DFT results

* YB6 [Pm-3m], neutral native boron interstitial, 28-atom cell: PBEsol density of states within about 0.4 eV of the Fermi level 0.104 states/eV per atom
* fcc Sr, calcium on a lattice site, 1 in 27: LDA (remark: doubtful: it includes the strain energy of another functional's geometry) substitution energy 0.06 eV
* AlSb, neutral aluminum vacancy in a sheet, 36-atom cell, Al-rich: WC (remark: doubtful: it includes the strain energy of another functional's geometry) formation energy -0.03 eV
* tetragonal scheelite BiVO4 [I41/a], chlorine incorporated on the oxygen sublattice, 12.5% Cl: PBEsol (remark: doubtful: differences from other cells or methods may come from unequal k-meshes, smearings or other settings) largest spin moment on one atom 0.619 μB